Calculated properties

| Crystal | Symmetry | System | Functional | Remark | Result |
|---|---|---|---|---|---|
| CaPb₂Te₃ (calcium lead telluride) | Immm, no. 71 | - | PET-OMat-S (machine-learned potential) | - | K_0 38 GPa |
| Nb₂Ni₂In intermetallic | P4/mbm, no. 127 | - | MACE-MPA-0 (machine-learned potential) | - | K_0 168 GPa |
| Sc₃RhCo₂ intermetallic | I4/mmm, no. 139 | pressure: 3 GPa | r2SCAN | - | electronic density of states near the Fermi level (within about 0.4 eV) 0.419 states/eV per atom; spin polarization around the Fermi energy 7.75 %; largest local magnetic moment (spin contribution) 1.174 μB |
| Ge₃Bi₄ | P-43m, no. 215 | pressure: 2 GPa | PBEsol | - | calculated VBM–CBM gap 0.00 eV |
| Sr2AgCuS2F2 | P-4m2 | - | TASK | - | median optical transition energy 7.660 eV |
| ScNiNSe | P4/mmm | - | r2SCAN | doubtful: a missing or small moment may come from starting with too little spin, or none | E_form -0.77 eV per atom |
| Co₃Pt intermetallic | I4/mmm, no. 139 | uniaxially strained by -1.5% along [001] | MEAM (force field) | - | mean atomic volume 12.5 Å³ per atom |
| Hf₃Zr₃PtSb₂ (hafnium zirconium platinum antimonide) | P-62m, no. 189 | - | r2SCAN | - | electronic density of states near the Fermi level (within about 0.2 eV) 0.562 states/eV per atom |
| CsB₃S₅ | P1, no. 1 | uniaxially strained by +3% along [100] | r2SCAN+D3(BJ) | - | calculated smallest valence-to-conduction band gap at the same k-point 2.955 eV |
| FeNiPt₂ intermetallic | P-1, no. 2 | - | r2SCAN | - | E_form -0.24 eV per atom |
| HgB2GeO6 | R-3 | -2.25% biaxial strain in the (11-20) plane, other dimensions held | PET-OMAD-S (machine-learned potential) | - | strain energy 11.29 meV/atom; direction-averaged in-plane stress σ_ip (positive for tension) -8.530 GPa |
| LaRhAuGa₂ intermetallic | P4/nmm, no. 129 | - | r2SCAN | - | density 9.629 g cm⁻³; average nearest-neighbor distance 2.677 angstrom |
| TiAg₃ intermetallic | P4/nmm, no. 129 | - | HSE06 | - | electronic density of states near the Fermi level (within about 0.2 eV) 0.272 states/eV per atom |
| rock-salt HgO | Fm-3m | at 4 GPa | PBEsol | - | electronic density of states near the Fermi level (within about 0.2 eV) 0.378 states/eV per atom; ⟨v_F⟩ 3.294 10⁵ m/s |
| LiLa2FeO6 | R-3 | -1.5% uniaxial strain along [0001] | LDA+U | not the ground state | hole eff. mass (directional harmonic avg.) 1.225 m₀; largest local magnetic moment (spin contribution) 2.514 μB; strain energy 1.750 meV/atom; uniaxial stress (tension positive) -3.531 GPa |
| Nb₂TaAl intermetallic | P4/mmm, no. 123 | - | WC | - | lowest q = 0 optical phonon frequency ν_opt (minus sign if imaginary) 146.0 1/cm |